| Formula | Space group | System | Method | Remark | Result |
|---|---|---|---|---|---|
| Sr2Ca2Sb2O | Imm2, no. 44 | - | r2SCAN | - | V/N 28.4 Å^3/atom |
| Na4Fe3ZnAs4 | Pmm2, no. 25 | +0.5% uniaxial deformation along [100] | PET-OMat-S (machine-learned potential) | - | V/N 18.9 Å^3/atom |
| ordered Mg0.25Zn0.75O | P3m1, no. 156 | +2% biaxial strain parallel to (0001) | LDA | - | mh* (harmonic average over directions) 0.598 mₑ; E_strain 5.947 meV atom⁻¹; average in-plane stress (σxx + σyy)/2 (tensile > 0) 4.109 GPa |
| gamma-SnF2 | P41212 | - | PBEsol | without LO-TO splitting | maximum zone-center phonon frequency (no LO-TO splitting) 414 cm⁻¹ |
| Hf2SiMoN4 | P4mm, no. 99 | - | PBE | - | ρ 10.16 g/cc; average nearest-neighbor distance ⟨dNN⟩ 2.100 Å; cell parameter a 3.124 Å; unit-cell edge length c 8.992 Å; average distance from the Si site to its 6 nearest neighbors 2.195 Å |
| Rb2Li3CoO4 | Ibam, no. 72 | - | PBE+U | - | magnetic moment 0.00 Bohr magnetons per atom |
| Fe2Ni | P-3m1, no. 164 | -0.75% biaxial strain parallel to (10-10) | PBEsol | - | magnetic moment 1.85 Bohr magnetons per atom |
| Ga2Al2P3Sb | Pm | - | r2SCAN | - | V/N 22.3 Å^3/atom |